## layered LiRhO$_{2}$ (R$\bar{3}$m), (11$\bar{2}$0)-oriented surface, 4.6 Å film
HSE06 results
remark: doubtful: the run may have ended in a false, metastable or unconverged electronic or spin state
computed electronic band gap: 0.34 eV

## RbCuCl$_{3}$ (rubidium copper trichloride) (I4/mcm)
PBEsol+DMFT results
computed electronic band gap: 0.00 eV

## sodium copper sulfide (NaCuS) (Cmcm)
HSE06 results
computed electronic band gap: 1.49 eV

## cesium rubidium indium oxide (CsRbIn$_{2}$O$_{2}$) (P1)
r2SCAN+D4 results
computed electronic band gap: 1.07 eV

## AgSn intermetallic (I4/m), (100)-oriented surface, 10.6 Å film
HSE12s results
computed electronic band gap: 0.00 eV

## BaSrZn$_{2}$Sn$_{2}$ intermetallic (P$\bar{3}$m1), (11$\bar{2}$0)-oriented surface, 9.2 Å film
optPBE-vdW results
remark: doubtful: the cells may differ in a second way, such as a distortion that only some of them made, so their differences needn't come from the stated change
computed electronic band gap: 0.00 eV

## lanthanum aluminum germanide (LaAlGe$_{2}$) (P$\bar{3}$m1)
r2SCAN results
computed electronic band gap: 0.00 eV

## manganese germanide (MnGe$_{2}$) (I4/mcm), (101)-oriented surface, 13.2 Å film
optB86b-vdW results
computed electronic band gap: 0.00 eV

## nickel boride (NiB$_{4}$) (R$\bar{3}$m), (11$\bar{2}$0)-oriented surface, 5.8 Å film
HSE06 results
computed electronic band gap: 0.00 eV

## SrPo (strontium polonide) (Fm$\bar{3}$m), (001)-oriented surface, 13.5 Å film
HSE06 results
computed electronic band gap: 2.43 eV

## Ta$_{2}$NbSiC$_{4}$ (P3m1)
HSE06 results
computed electronic band gap: 0.00 eV

## Au$_{6}$Cu$_{5}$In intermetallic (P2/m)
HSE06 results
computed electronic band gap: 0.00 eV

## InCrS3 (Cmc21)
MS1 results
computed electronic band gap: 1.46 eV

## CsRbNa2Cu2P2 (Pm)
DD-RSH-CAM results
computed electronic band gap: 1.77 eV

## niobium telluride (NbTe$_{3}$) (Cmcm), freestanding sheet, 1 layer
HSE06+D3(BJ) results
computed electronic band gap: 0.00 eV

## TiTa4Mo5 (P4/mmm)
HISS results
computed electronic band gap: 0.00 eV

## CaY$_{2}$Cu intermetallic (P4/mmm)
PBEsol results
computed electronic band gap: 0.00 eV

## Bi$_{2}$Se$_{2}$S (C2/m)
SCAN+rVV10 results
computed electronic band gap: 0.52 eV

## Mn2ZrGe2, (100) film, about 8 Å thick (on the ordered crystal's own axes), with Fe for the outermost Mn
PBEsol results
computed electronic band gap: 0.00 eV

## ZrTiPd (P4/mmm), (110) surface, 9.0 Å film
HSE06 results
computed electronic band gap: 0.00 eV

## Li$_{6}$NCl$_{3}$ (P$\bar{3}$m1), (11$\bar{2}$0)-oriented surface, 5.4 Å film
HSE06 results
computed electronic band gap: 2.58 eV

## indium manganese iodide (InMnI$_{3}$), (110)-oriented film, about 8 Å thick (on the ordered crystal's own axes)
HSE12 results
remark: not the ground state
computed electronic band gap: 3.23 eV

## vanadium copper oxide (VCu$_{3}$O$_{6}$) (Cmc2$_{1}$), (110)-oriented surface, 13.2 Å film
r2SCAN results
computed electronic band gap: 0.52 eV

## W4Mo3 (C2/m), (110) surface, 4.3 Å film
HSEsol results
computed electronic band gap: 0.00 eV

## La2Ni (C2/m), (110) surface, 10.5 Å film
BLYP results
computed electronic band gap: 0.00 eV

## cesium lead tin telluride (Cs$_{2}$PbSn$_{2}$Te$_{4}$) (C2/m)
HSE06 results
computed electronic band gap: 1.10 eV

## SrAgAl2Si (Imm2), (100) surface, 6.3 Å film
PBEsol results
computed electronic band gap: 0.00 eV

## Rh$_{2}$NiZn$_{3}$ intermetallic (P$\bar{3}$m1), (10$\bar{1}$0)-oriented surface, 3.6 Å film
HSE12s results
computed electronic band gap: 0.00 eV

## Co3PtPd2 (C2/m), (100) surface, 10.9 Å film
r2SCAN results
computed electronic band gap: 0.00 eV

## NiV$_{2}$O$_{6}$ (nickel(II) metavanadate) (C2/c), (001)-oriented surface, 8.0 Å film
HSE06 results
remark: doubtful: two programs disagree under PBEsol
computed electronic band gap: 3.95 eV

## In$_{2}$AlN$_{2}$As (Imm2), (100)-oriented surface, 3.7 Å film
rev-vdW-DF2 results
computed electronic band gap: 1.82 eV

## Mg5In2Ga (I4/mmm)
HSE06 results
computed electronic band gap: 0.00 eV